Calculated properties

At the r²SCAN+rVV10 level, BaIBr (space group Pnma) shows a total magnetic moment per atom of 0.00 μ_B/atom. According to r²SCAN+rVV10, Ba2CdAs2 (space group Cmc21) has a total magnetic moment per atom of 0.00 μ_B/atom. According to DFT (r2SCAN), the lutetium cobalt silicide Lu2Co3Si5 (space group C2/c, monoclinic) (remark: the magnetic order is undecided) has a total magnetic moment per atom of 0.00 μ_B/atom. According to DFT (r2SCAN), intermetallic MnFe2Sn3 (space group Cmmm, orthorhombic) has a total magnetic moment per atom of 1.26 μ_B/atom. According to DFT (r2SCAN), LiGaAs2O7 (space group C2, monoclinic) has a total magnetic moment per atom of 0.00 μ_B/atom. According to DFT (r2SCAN), Co (space group Fm-3m, cubic) has a total magnetic moment per atom of 1.84 μ_B/atom. As measured, it has a saturation moment per atom of 1.7 μB (fcc, bulk phase value). According to DFT (r2SCAN), Tb3Te4 (space group Pbam) (remark: 4f moments left out) has a total magnetic moment per atom of 0.00 μ_B/atom. At the DFT (r2SCAN) level, the terbium rhodium silicide Tb3Rh7Si4 (space group C2/m, monoclinic) (remark: 4f moments left out) shows a total magnetic moment per atom of 0.00 μ_B/atom. At the r²SCAN+U level, Magnéli phase V7O13 shows a total magnetic moment per atom of 0.45 μ_B/atom. At the r²SCAN+U level, the iron titanium oxide FeTiO3 (space group Cc, monoclinic) shows a total magnetic moment per atom of 0.00 μ_B/atom. According to DFT (r2SCAN), the strontium rhodium niobium oxide Sr2RhNbO6 (space group R-3, rhombohedral) has a total magnetic moment per atom of 0.00 μ_B/atom. At the DFT (r2SCAN) level, Y3C2 (space group C2/m) shows a total magnetic moment per atom of 0.20 μ_B/atom. At the DFT (r2SCAN) level, the thulium manganese silicide TmMnSi (space group Pnma, orthorhombic) (remark: 4f moments left out) shows a total magnetic moment per atom of 0.00 μ_B/atom. At the DFT (r2SCAN) level, tetragonal BaMoO4 shows a total magnetic moment per atom of 0.00 μ_B/atom. According to r²SCAN+rVV10, Sr2MgP2 (space group Cmc21) has a total magnetic moment per atom of 0.00 μ_B/atom. At the DFT (r2SCAN) level, Cu2HgGeSe2S2 (space group Fmm2, orthorhombic) shows a total magnetic moment per atom of 0.00 μ_B/atom. According to r²SCAN+rVV10, BeB2C2 (space group Pmmn) has a total magnetic moment per atom of 0.00 μ_B/atom. At the DFT (r2SCAN) level, the yttrium cobalt gallium germanide YCoGa3Ge (space group I4mm, tetragonal) shows a total magnetic moment per atom of 0.00 μ_B/atom. At the r²SCAN+rVV10 level, YBiO3 (space group R3c) shows a total magnetic moment per atom of 0.00 μ_B/atom. At the r²SCAN+rVV10 level, Ge2Sb2Se5 (space group P-3m1, trigonal) shows a total magnetic moment per atom of 0.00 μ_B/atom. According to r²SCAN+rVV10, RbK(OH)2 (space group P2_1, monoclinic) has a total magnetic moment per atom of 0.00 μ_B/atom. At the DFT (r2SCAN) level, YCoGe2 (space group Cmcm) shows a total magnetic moment per atom of 0.00 μ_B/atom. According to hybrid DFT (HSE06), the magnesium hafnium oxide MgHfO3 (space group R3c, rhombohedral) has a total magnetic moment per atom of 0.00 μ_B/atom. At the DFT (r2SCAN) level, Sc3SbTe3 (space group Pmmm, orthorhombic) shows a total magnetic moment per atom of 0.00 μ_B/atom. At the DFT (r2SCAN) level, V5C2 (space group C2/c) shows a total magnetic moment per atom of 0.00 μ_B/atom. According to DFT (r2SCAN), the iron germanide FeGe (space group C2/m, monoclinic) has a total magnetic moment per atom of 1.14 μ_B/atom. Experiment gives FeGe (B20, P213) a saturation moment per atom of 0.5 μB (bulk, field-saturated helimagnet). At the DFT (r2SCAN) level, Ni6Si2B (space group P-62m, hexagonal) shows a total magnetic moment per atom of 0.00 μ_B/atom. According to hybrid DFT (HSE06), the calcium lanthanum telluride CaLa2Te4 (space group I-42d, tetragonal) has a total magnetic moment per atom of 0.00 μ_B/atom. According to DFT (r2SCAN), KAgF4 (space group I4/mcm) has a total magnetic moment per atom of 0.00 μ_B/atom. At the r²SCAN+U level, ferroelectric LiTaO3 (space group R3c, rhombohedral) shows a total magnetic moment per atom of 0.00 μ_B/atom. At the r²SCAN+U level, the magnesium vanadium oxide Mg2VO4 (space group I4_1/amd, tetragonal) (remark: the magnetic order is undecided) shows a total magnetic moment per atom of 0.14 μ_B/atom. At the HSEsol level, the rubidium tin telluride Rb2SnTe4 (space group P2_1/c, monoclinic) shows a total magnetic moment per atom of 0.00 μ_B/atom.